Computed values

Formula  System  Functional  Remark  Result
interstitial H atom near the interface of a Si3N4 layer on Si(001)  a-Si3N4 at 0.4 Å from interface 1, q = +1 with 1 bonded N, q = -1 with 1 bonded Si, Fermi level at EV(Si), against gas-phase H2 molecules  HISS  one site in one model; not checked against measurements  ΔEf, charge state -1 1.96 eV
SiH2I adsorbed on the mixed nickel/silicon-terminated (111) face of NiSi already covered with 8.6 CO species per square nanometer  simulation cell of 1.16 nm² in the surface plane  rev-vdW-DF2  this method missed its lab check on clean surfaces; the surface itself rearranges; the layer rearranges into a higher form than its reference, and a lower one may exist  formation energy taking SiH4(g), HI(g) and H2(g) as reference states -1.03 eV; change in adsorbate binding energy from the clean surface (positive = weakened, negative = strengthened) 0.80 eV
single Cl-for-O substitution in an amorphous oxide with cation composition In:Ga:Zn = 4:2:3  O site originally coordinated by three In at 2.10, 2.11 and 2.18 Å, Fermi level at the CBM, relative to ½Cl2 and ½O2  HSE06  a learned potential made the glass; not checked against measurements; one site in one model; may include the glass's own relaxation  ΔEf (charge -1) 2.69 eV
an O vacancy holding one H in amorphous In-Sn oxide (In:Sn = 9:1)  mean over sites, Fermi level at the conduction band minimum, against ½O2 and ½H2  HSE06 (relaxed in HSE06)  a learned potential made the glass; not checked against measurements; some of its traps are shallow in r2SCAN, and may ionise in a larger cell  ΔEf (charge +1) 2.43 eV
Ru(tmm)(CO) adsorbed on Al/Ru-terminated RuAl(110)  tmm: trimethylenemethane  rev-vdW-DF2  this method missed its lab check  formation energy taking Ru(s), CH4(g), H2O(g) and H2(g) as the reference states 4.57 eV
NH2 adsorbed on Ru/Si-terminated CsCl-type RuSi(110) precovered with 6.2 N per nm²  0.97 nm² cell  rev-vdW-DF2  this method missed its lab check on clean surfaces; the surface itself rearranges; an adsorbed state may be short-lived  formation energy ΔEf with respect to gaseous NH3 and H2 -0.60 eV; change in adsorbate binding energy from the clean surface (positive = weakened, negative = strengthened) -0.30 eV
SiF2CH3 on the Si-terminated ZrSi2(021) surface (axes c < a < b)  -  RPBE//rev-vdW-DF2  the same calculation in rev-vdW-DF2 missed its lab check  formation energy w.r.t. CH4(g) + SiH4(g) + HF(g) + H2(g) -2.36 eV
O vacancy near the interface of amorphous Al2O3 on single-layer WSe2  5.8 Å deep in amorphous Al2O3 from interface 1, site coordinated to 4 Al, EF = 0 measured from the VBM of 1L WSe2, molecular O2 reference  r2SCAN+rVV10  one site in one model; not checked against measurements  ΔEf, charge state +1 5.63 eV; ΔEf, charge state 0 6.79 eV
atomic H adsorbed on Co/Si-terminated CoSi(100) precovered with 15.4 H per nm²  1.17 nm² cell  optB88-vdW//rev-vdW-DF2  the same calculation in rev-vdW-DF2 missed its lab check on clean surfaces  formation energy referenced to gas-phase H2 0.11 eV; change in adsorbate binding energy from the clean surface (positive = weakened, negative = strengthened) 0.30 eV
CH2C(CH)CH2 on η2-CuAl(001), Al/Cu termination, axes chosen so that b < c < a  -  r2SCAN+rVV10//rev-vdW-DF2  the same calculation in rev-vdW-DF2 missed its lab check  formation energy ΔEf with respect to gaseous CH4 and H2 3.88 eV
interstitial O near the interface of SiO2 on 4H-SiC(11-20)  3.5 Å into the amorphous SiO2 from interface 1, bonded to 1 O + 1 Si at charge +1, bonded to 2 Si at charge -2, Fermi level at the VBM of 4H-SiC, against O2 molecules  r2SCAN  one site in one model; not converged with the cell's size; its depth differs with its charge; not checked against measurements  ΔEf, charge state -2 2.54 eV
CH2OH on CO/Ir(211) at a precoverage of 9.1 CO/nm²  simulation cell of 1.09 nm² in the surface plane  RPBE//rev-vdW-DF2  the same calculation in rev-vdW-DF2 missed its lab check on clean surfaces; the layer rearranges into a higher form than its reference, and a lower one may exist  formation energy taking CH4(g), H2O(g) and H2(g) as reference states 2.69 eV
interstitial C defect in the near-interface region of an Al2O3/4H-SiC(0001) stack  4.0 Å into the amorphous Al2O3 from interface 2, the C face, (000-1), of 4H-SiC against Al2O3, bonded to 1 Al + 2 O at charge +2, bonded to 5 Al at charge -4, Fermi level at the VBM of 4H-SiC, against graphite  r2SCAN  one site in one model; includes a wider rearrangement of the stack; its depth differs with its charge; not checked against measurements  ΔEf, charge state -3 8.90 eV
single F-for-O substitution in an amorphous oxide with cation composition In:Ga:Zn = 1:1:4  n-type limit (EF at the CBM), chemical potentials set by ½F2 and ½O2, original first shell of the O site: Ga at 1.82 Å, Zn at 1.90 and 1.94 Å  DD-PBE0  a learned potential made the glass; not checked against measurements; one site in one model  ΔEf (charge +1) -0.20 eV
AlH(CH3) adsorbed on Al/Ni-terminated NiAl(110) precovered with 2.4 (Cp) per nm²  1.64 nm² cell  r2SCAN+rVV10//rev-vdW-DF2  the same calculation in rev-vdW-DF2 missed its lab check on clean surfaces; the search may have missed a lower arrangement of the layer  reaction energy for formation from Al(s) and CH4(g) -0.67 eV
H adsorbed as a single atom on Ru(0001) carrying 3.1 CH3C(NCH3)2 fragments/nm²  1.59 nm² cell, Me-amd: N,N'-dimethylacetamidinate  RPBE//rev-vdW-DF2  the same calculation in rev-vdW-DF2 missed its lab check on clean surfaces  formation energy referenced to gas-phase H2 -0.38 eV